Calculated properties

With r2SCAN on HSE06 geometries, we obtain for a hafnium–vacancy defect pair (Hf_{Al}–V_{N}) in w-AlN (charge 0, spin 1, about Cs symmetry, nucleus: N with 4 Al at 1.87 to 1.91 Å, 3.57 Å from the atom with the most spin, mean of 2 alike) (remark: in a test radical the isotropic part was over 25% off the all-electron value) an isotropic hyperfine parameter A_iso of ¹⁴N of 11.1 MHz and a dipolar hyperfine coupling T of ¹⁴N (A∥ = A_iso + 2T) of 1.38 MHz.
Calculations on substitutional Cu on the B site in c-BN (charge +1, spin 3/2, about Td symmetry, nucleus: N with 3 B at 1.54 Å and 1 Cu at 1.80 Å, 1.8 Å from the atom with the most spin, mean of 4 alike) with r2SCAN on HSE06 geometries (remark: in a test radical the isotropic part was over 25% off the all-electron value) yield an isotropic hyperfine parameter A_iso of ¹⁴N of 8.16 MHz and a dipolar hyperfine coupling T of ¹⁴N (A∥ = A_iso + 2T) of 5.97 MHz.